DFT results

CdAgKS2 in P2/c; r2SCAN+rVV10; distance between the nearest silver and sulfur atoms: 2.34 angstrom; distance between the nearest cadmium and sulfur atoms: 2.61 angstrom; distance between the nearest potassium and sulfur atoms: 3.19 angstrom
Mg4Se3S in R3m; r2SCAN+rVV10; modulus of rigidity (G): 17.9 GPa; Young's modulus: 48.3 GPa; Poisson ratio (ν): 0.35; crystallographic density Dx: 3.03 g/cm3; bulk modulus of elasticity: 53.0 GPa; universal anisotropy index A^U: 1.3
BaLiAs2 in Pnma; HSE06 hybrid DFT; calculated band gap: 0.00 eV
AlPt6Fe5 in Cmmm; r2SCAN meta-GGA; magnitude of the spin contribution to the iron magnetic moment in the presence of SOC: 3.25 Bohr magnetons; magnitude of the spin contribution to the platinum magnetic moment in the presence of SOC: 0.32 Bohr magnetons; net spin moment μS from a spin-orbit calculation: 17.47 μB per formula unit
Mg2Mn(PO4)2 in P21/c; r2SCAN+SOC; magnetic anisotropy energy density: 0.028 MJ/m³; E_MCA: 0.029 meV per magnetic atom
InTa4C3 in P63/mmc; r2SCAN meta-GGA; V/N: 13.3 Å³ per atom
CaRhSb in Pnma; r2SCAN meta-GGA; average QTAIM atomic volume of Ca: 13.6 Å^3; average QTAIM atomic volume of Rh: 24.3 Å^3; average QTAIM atomic volume of Sb: 27.1 Å^3
YCsSeS in P-3m1; r2SCAN+rVV10; electron band mass: 0.51 m0
CaTiSb3 in Pbcm; r2SCAN+rVV10; V/N: 25.7 Å³ per atom
Zn11CoZr in C2/m; r2SCAN meta-GGA; mean Bader charge on zirconium atoms: 1.49 e; mean Bader charge on cobalt atoms: -0.34 e; mean Bader charge on zinc atoms: -0.10 e
GaIrRhV in I-4m2; r2SCAN meta-GGA; ε2^inter(0.5 eV): 37; ε2^inter(0.75 eV): 23; ε2^inter(1 eV): 25; ε2^inter(1.25 eV): 25; ε2^inter(1.5 eV): 25; ε2^inter(2 eV): 31
KCsB8O12F2 in P321; r2SCAN meta-GGA; electron band mass: 0.55 m0